crystal  system  functional  remark  stable charge state at the VBM of Al0.25Ga0.75N [e]  stable defect charge state at E_F = E_C of Al0.25Ga0.75N [e]
N(Ga)2(Al) dangling-bond defect near the interfaces of Si3N4 with the polar faces of Al0.25Ga0.75N  1.0 Å inside Al0.25Ga0.75N from interface 2, Si3N4/Al0.25Ga0.75N on the (000-1) N face  DFT-HSE06  one site in one model; shallow levels aren't counted; the defect moves or rebonds away from this site  1  -1
an N dangling bond (backed by two Ga and one Al) near the interface of SiO2 on the polar faces of Al0.25Ga0.75N  1.1 Å into the Al0.25Ga0.75N from interface 2, the N face, (000-1), of Al0.25Ga0.75N against SiO2  DFT-HSE06  one site in one model; shallow levels aren't counted  0.00  -1